r²SCAN+rVV10 predicts that an unsupported (001) nanosheet comprising 6 cationic layers of m-Hf₀.₅Zr₀.₅O₂ (P21/c) (alternating Hf and Zr planes, 1 NH₃ adsorbed per 27 Å² cell on each surface) (remark: not checked against measurements; sensitive to the arrangement of H) has an ECoN in cation layer 1 (numbered from the side with the higher vacuum level) of 6.2, an ECoN in cation layer 2 (numbered from the side with the higher vacuum level) of 6.6, an ECoN in cation layer 3 (numbered from the side with the higher vacuum level) of 6.7, an ECoN in cation layer 4 (numbered from the side with the higher vacuum level) of 6.7, an ECoN in cation layer 5 (numbered from the side with the higher vacuum level) of 6.6 and an ECoN in cation layer 6 (numbered from the side with the higher vacuum level) of 6.2.
r²SCAN+rVV10 predicts that an unsupported (110) nanosheet comprising 8 cationic layers of m-HfO₂ (P21/c) (surface peroxide formed by adding 1 O to each face of the 38 Å² cell) (remark: not checked against measurements) has an effective co-ordination number of cation layer 1, counting inwards from each face and averaging the two of 5.7, an effective co-ordination number of cation layer 2, counting inwards from each face and averaging the two of 6.9, an effective co-ordination number of cation layer 3, counting inwards from each face and averaging the two of 6.7 and an effective co-ordination number of cation layer 4, counting inwards from each face and averaging the two of 6.7.
r²SCAN+rVV10 gives a free-standing (-111) film of 5 cation layers cut from monoclinic (P21/c) ZrO2 (with 4 × (O replaced by NH) on each face per 44 Å² cell) (remark: not checked against measurements) an effective co-ordination number of cation layer 1, counting inwards from each face and averaging the two of 6.0, an effective co-ordination number of cation layer 2, counting inwards from each face and averaging the two of 6.8 and an effective co-ordination number of cation layer 3, counting inwards from each face and averaging the two of 6.7.
r²SCAN+rVV10 predicts that an isolated TiO₂(100) slab of 8 cation layers cleaved from bulk anatase (I41/amd) (εxx = εyy = +2%, clean slab) (remark: not checked against measurements) has an effective co-ordination number of cation layer 1, counting inwards from each face and averaging the two of 4.5, an effective co-ordination number of cation layer 2, counting inwards from each face and averaging the two of 5.5, an effective co-ordination number of cation layer 3, counting inwards from each face and averaging the two of 5.9 and an effective co-ordination number of cation layer 4, counting inwards from each face and averaging the two of 5.9.